Simulation summary

At the HSE level, Ni2Al (Cmc2_1) shows a formation energy of -0.31 eV/atom.